r2SCAN run on reduced-density amorphous InGaZnO4 (ρ = 4.75 g cm⁻³), Zn atom (bonded to 4 O; 3.33 Å from the defect) at interstitial H (charge -1; as a hydroxyl; nearest metals Ga at 2.4 Å, Zn at 2.6 Å, In at 2.8 Å, Zn at 3.3 Å and Zn at 3.4 Å) (remark: such values missed their lab check; a learned potential made the glass; metals trap two of the electrons, and in HSE06 such forms are almost never as stable as charge +1; includes a lasting rearrangement of the glass) finished: C_Q(⁶⁷Zn) = 17.3 MHz, electric-field-gradient (EFG) asymmetry η = 0.74